First-principles data

MgLiBN2 (space group I-4m2) by r2SCAN → average sound velocity v_m 4.07 km s⁻¹, max. P-wave velocity V_P over all directions 9.98 km s⁻¹, min. single-crystal sound speed (all directions) 2.43 km s⁻¹, Z_ac (polycrystalline) 15.1 MRayl, Cahill–Watson–Pohl κ_L,min at T = 300 K 1.24 W/m-K
Ca2InTaO6 (space group P21/c) by r2SCAN → average sound velocity v_m 4.09 km s⁻¹, max. P-wave velocity V_P over all directions 6.89 km s⁻¹, min. single-crystal sound speed (all directions) 3.48 km s⁻¹, Z_ac (polycrystalline) 41.7 MRayl, Cahill–Watson–Pohl κ_L,min at T = 300 K 1.19 W/m-K
Ca4TeSe3 (space group R3m) by r2SCAN+rVV10 → average sound velocity v_m 1.22 km s⁻¹, max. P-wave velocity V_P over all directions 4.01 km s⁻¹, min. single-crystal sound speed (all directions) 0.63 km s⁻¹, Z_ac (polycrystalline) 10.7 MRayl, Cahill–Watson–Pohl κ_L,min at T = 300 K 0.28 W/m-K
HfZnN2 (space group P3m1) by r2SCAN → average sound velocity v_m 3.48 km s⁻¹, max. P-wave velocity V_P over all directions 6.40 km s⁻¹, min. single-crystal sound speed (all directions) 2.47 km s⁻¹, Z_ac (polycrystalline) 55.2 MRayl, Cahill–Watson–Pohl κ_L,min at T = 300 K 1.11 W/m-K
La2MgSnO6 (space group P21/c) by r2SCAN → average sound velocity v_m 3.81 km s⁻¹, max. P-wave velocity V_P over all directions 6.43 km s⁻¹, min. single-crystal sound speed (all directions) 3.18 km s⁻¹, Z_ac (polycrystalline) 40.7 MRayl, Cahill–Watson–Pohl κ_L,min at T = 300 K 1.11 W/m-K
InY3S6 (space group Pnnm) by r2SCAN → average sound velocity v_m 3.38 km s⁻¹, max. P-wave velocity V_P over all directions 5.94 km s⁻¹, min. single-crystal sound speed (all directions) 2.74 km s⁻¹, Z_ac (polycrystalline) 24.9 MRayl, Cahill–Watson–Pohl κ_L,min at T = 300 K 0.76 W/m-K
MnCd4Te5 (space group I-4) by r2SCAN → average sound velocity v_m 1.76 km s⁻¹, max. P-wave velocity V_P over all directions 3.46 km s⁻¹, min. single-crystal sound speed (all directions) 1.23 km s⁻¹, Z_ac (polycrystalline) 18.0 MRayl, Cahill–Watson–Pohl κ_L,min at T = 300 K 0.33 W/m-K
ZnYCsTe3 (space group Cmcm) by r2SCAN → average sound velocity v_m 1.68 km s⁻¹, max. P-wave velocity V_P over all directions 3.49 km s⁻¹, min. single-crystal sound speed (all directions) 0.98 km s⁻¹, Z_ac (polycrystalline) 13.6 MRayl, Cahill–Watson–Pohl κ_L,min at T = 300 K 0.29 W/m-K
Ca2Ga4Si5O18 (space group Cccm) by r2SCAN → average sound velocity v_m 4.21 km s⁻¹, max. P-wave velocity V_P over all directions 8.36 km s⁻¹, min. single-crystal sound speed (all directions) 3.33 km s⁻¹, Z_ac (polycrystalline) 22.9 MRayl, Cahill–Watson–Pohl κ_L,min at T = 300 K 1.12 W/m-K
CuNa4O3 (space group Cc) by r2SCAN+U → average sound velocity v_m 2.76 km s⁻¹, max. P-wave velocity V_P over all directions 5.61 km s⁻¹, min. single-crystal sound speed (all directions) 1.95 km s⁻¹, Z_ac (polycrystalline) 15.0 MRayl, Cahill–Watson–Pohl κ_L,min at T = 300 K 0.85 W/m-K
InSbO4 (space group P2_1/c) by r2SCAN → average sound velocity v_m 3.97 km s⁻¹, max. P-wave velocity V_P over all directions 7.74 km s⁻¹, min. single-crystal sound speed (all directions) 2.35 km s⁻¹, Z_ac (polycrystalline) 46.0 MRayl, Cahill–Watson–Pohl κ_L,min at T = 300 K 1.21 W/m-K
V3InO9 (space group C2/c) by r2SCAN+U → average sound velocity v_m 2.84 km s⁻¹, max. P-wave velocity V_P over all directions 5.01 km s⁻¹, min. single-crystal sound speed (all directions) 2.02 km s⁻¹, Z_ac (polycrystalline) 13.8 MRayl, Cahill–Watson–Pohl κ_L,min at T = 300 K 0.75 W/m-K
CdAg2SiTe4 (space group I-42m) by r2SCAN+rVV10 → average sound velocity v_m 1.73 km s⁻¹, max. P-wave velocity V_P over all directions 3.55 km s⁻¹, min. single-crystal sound speed (all directions) 1.23 km s⁻¹, Z_ac (polycrystalline) 19.6 MRayl, Cahill–Watson–Pohl κ_L,min at T = 300 K 0.35 W/m-K
WTe3O12 (space group R-3) by r2SCAN+rVV10 → average sound velocity v_m 4.33 km s⁻¹, max. P-wave velocity V_P over all directions 8.03 km s⁻¹, min. single-crystal sound speed (all directions) 3.16 km s⁻¹, Z_ac (polycrystalline) 42.4 MRayl, Cahill–Watson–Pohl κ_L,min at T = 300 K 1.30 W/m-K
CdAs2 (space group I4_122) by r2SCAN+rVV10 → average sound velocity v_m 2.12 km s⁻¹, max. P-wave velocity V_P over all directions 4.14 km s⁻¹, min. single-crystal sound speed (all directions) 1.01 km s⁻¹, Z_ac (polycrystalline) 21.2 MRayl, Cahill–Watson–Pohl κ_L,min at T = 300 K 0.47 W/m-K
CuBS2 (space group I-42d) by r2SCAN → average sound velocity v_m 4.54 km s⁻¹, max. P-wave velocity V_P over all directions 7.73 km s⁻¹, min. single-crystal sound speed (all directions) 3.33 km s⁻¹, Z_ac (polycrystalline) 29.7 MRayl, Cahill–Watson–Pohl κ_L,min at T = 300 K 1.20 W/m-K
Be2Si2As3P (space group C2) by r2SCAN → average sound velocity v_m 4.64 km s⁻¹, max. P-wave velocity V_P over all directions 7.23 km s⁻¹, min. single-crystal sound speed (all directions) 3.66 km s⁻¹, Z_ac (polycrystalline) 25.5 MRayl, Cahill–Watson–Pohl κ_L,min at T = 300 K 1.03 W/m-K
K4Fe(P3O9)2·4H2O (space group P-1) by r2SCAN+U → average sound velocity v_m 2.66 km s⁻¹, max. P-wave velocity V_P over all directions 5.41 km s⁻¹, min. single-crystal sound speed (all directions) 1.88 km s⁻¹, Z_ac (polycrystalline) 11.0 MRayl, Cahill–Watson–Pohl κ_L,min at T = 300 K 0.88 W/m-K
VBa2O4 (space group P2_1/c) by r2SCAN+U → average sound velocity v_m 2.75 km s⁻¹, max. P-wave velocity V_P over all directions 5.22 km s⁻¹, min. single-crystal sound speed (all directions) 2.07 km s⁻¹, Z_ac (polycrystalline) 24.5 MRayl, Cahill–Watson–Pohl κ_L,min at T = 300 K 0.73 W/m-K
Ni2GeO4 (space group Fd-3m) by r2SCAN+U → average sound velocity v_m 4.35 km s⁻¹, max. P-wave velocity V_P over all directions 7.49 km s⁻¹, min. single-crystal sound speed (all directions) 3.69 km s⁻¹, Z_ac (polycrystalline) 44.6 MRayl, Cahill–Watson–Pohl κ_L,min at T = 300 K 1.40 W/m-K
SrZr4As6O24 (space group R-3) by r2SCAN → average sound velocity v_m 3.37 km s⁻¹, max. P-wave velocity V_P over all directions 5.89 km s⁻¹, min. single-crystal sound speed (all directions) 2.59 km s⁻¹, Z_ac (polycrystalline) 19.2 MRayl, Cahill–Watson–Pohl κ_L,min at T = 300 K 0.89 W/m-K
ZnMg3Te4 (space group P-43m) by r2SCAN+rVV10 → average sound velocity v_m 2.10 km s⁻¹, max. P-wave velocity V_P over all directions 4.06 km s⁻¹, min. single-crystal sound speed (all directions) 1.49 km s⁻¹, Z_ac (polycrystalline) 16.1 MRayl, Cahill–Watson–Pohl κ_L,min at T = 300 K 0.41 W/m-K
Lu4Ba3O9 (space group R3) by r2SCAN → average sound velocity v_m 2.97 km s⁻¹, max. P-wave velocity V_P over all directions 5.38 km s⁻¹, min. single-crystal sound speed (all directions) 2.32 km s⁻¹, Z_ac (polycrystalline) 39.9 MRayl, Cahill–Watson–Pohl κ_L,min at T = 300 K 0.82 W/m-K
AlFeMn (space group P6_3/mmc) by r2SCAN (remark: metallic, and in good metals electrons carry most of the heat) → average sound velocity v_m 4.36 km s⁻¹, max. P-wave velocity V_P over all directions 7.39 km s⁻¹, min. single-crystal sound speed (all directions) 3.40 km s⁻¹, Z_ac (polycrystalline) 38.2 MRayl, Cahill–Watson–Pohl κ_L,min at T = 300 K 1.19 W/m-K
NaNb2O8As (space group P2_1/c) by r2SCAN → average sound velocity v_m 3.33 km s⁻¹, max. P-wave velocity V_P over all directions 6.40 km s⁻¹, min. single-crystal sound speed (all directions) 2.36 km s⁻¹, Z_ac (polycrystalline) 23.5 MRayl, Cahill–Watson–Pohl κ_L,min at T = 300 K 1.02 W/m-K
Zn2GeSiP4 (space group I-4) by r2SCAN+rVV10 → average sound velocity v_m 4.26 km s⁻¹, max. P-wave velocity V_P over all directions 7.04 km s⁻¹, min. single-crystal sound speed (all directions) 3.17 km s⁻¹, Z_ac (polycrystalline) 25.4 MRayl, Cahill–Watson–Pohl κ_L,min at T = 300 K 0.96 W/m-K
α-quartz BeF2 by r2SCAN+U → average sound velocity v_m 3.50 km s⁻¹, max. P-wave velocity V_P over all directions 5.64 km s⁻¹, min. single-crystal sound speed (all directions) 2.60 km s⁻¹, Z_ac (polycrystalline) 11.8 MRayl, Cahill–Watson–Pohl κ_L,min at T = 300 K 1.14 W/m-K
VLiOF3 (space group P2_1) by r2SCAN+U → average sound velocity v_m 3.34 km s⁻¹, max. P-wave velocity V_P over all directions 6.54 km s⁻¹, min. single-crystal sound speed (all directions) 2.14 km s⁻¹, Z_ac (polycrystalline) 16.3 MRayl, Cahill–Watson–Pohl κ_L,min at T = 300 K 1.09 W/m-K
Al3Ba3N5 (space group P-1) by r2SCAN → average sound velocity v_m 3.30 km s⁻¹, max. P-wave velocity V_P over all directions 6.30 km s⁻¹, min. single-crystal sound speed (all directions) 1.96 km s⁻¹, Z_ac (polycrystalline) 29.4 MRayl, Cahill–Watson–Pohl κ_L,min at T = 300 K 0.89 W/m-K
Sc2O2S (space group P63/mmc) by r2SCAN → average sound velocity v_m 4.96 km s⁻¹, max. P-wave velocity V_P over all directions 8.32 km s⁻¹, min. single-crystal sound speed (all directions) 4.09 km s⁻¹, Z_ac (polycrystalline) 30.8 MRayl, Cahill–Watson–Pohl κ_L,min at T = 300 K 1.29 W/m-K
InTiZrN (space group P-3m1) by r2SCAN (remark: metallic, and in good metals electrons carry most of the heat) → average sound velocity v_m 4.07 km s⁻¹, max. P-wave velocity V_P over all directions 6.36 km s⁻¹, min. single-crystal sound speed (all directions) 3.50 km s⁻¹, Z_ac (polycrystalline) 43.3 MRayl, Cahill–Watson–Pohl κ_L,min at T = 300 K 1.02 W/m-K
CuPdSbS3 (space group P212121) by r2SCAN → average sound velocity v_m 2.34 km s⁻¹, max. P-wave velocity V_P over all directions 4.33 km s⁻¹, min. single-crystal sound speed (all directions) 1.69 km s⁻¹, Z_ac (polycrystalline) 21.5 MRayl, Cahill–Watson–Pohl κ_L,min at T = 300 K 0.59 W/m-K